First-principles data

Formula & Symmetry & System & Method & Remark & Result \\
\hline
Al3Sc (scandium trialuminide) & Pm-3m & L12 structure, in hydrostatic tension & PBEsol & past the first instability in r2SCAN & stress under hydrostatic tension at 12% mean linear strain 14.8 GPa; stress under hydrostatic tension at 14% mean linear strain 15.1 GPa; stress under hydrostatic tension at 16% mean linear strain 15.2 GPa; stress under hydrostatic tension at 18% mean linear strain 15.0 GPa; stress under hydrostatic tension at 20% mean linear strain 14.7 GPa \\
GaSb & F-43m & in hydrostatic tension & r²SCAN & - & stress under hydrostatic tension at 12% mean linear strain 7.93 GPa; stress under hydrostatic tension at 14% mean linear strain 8.02 GPa; stress under hydrostatic tension at 16% mean linear strain 8.00 GPa; stress under hydrostatic tension at 18% mean linear strain 7.83 GPa \\
PtAl2 (platinum dialuminide) & Fm-3m & fluorite-type structure, in hydrostatic tension & PBEsol & past the first instability in r2SCAN & stress under hydrostatic tension at 12% mean linear strain 21.4 GPa; stress under hydrostatic tension at 14% mean linear strain 21.6 GPa; stress under hydrostatic tension at 16% mean linear strain 21.3 GPa; stress under hydrostatic tension at 18% mean linear strain 20.4 GPa \\